DFT results

Formula	Space group	System	Theory	Remark	Result
Sn4Se5S3	Cm	2D sheet, 2-layer stack	HSE06@PBE	-	calculated energy gap 1.4 eV
RuNbO4	Cmmm	F on the O site (next to 2 Nb and 1 Ru), 1/16 substitution	PW91	doubtful: it includes the strain energy of another functional's geometry	substitution energy E_sub -0.5 eV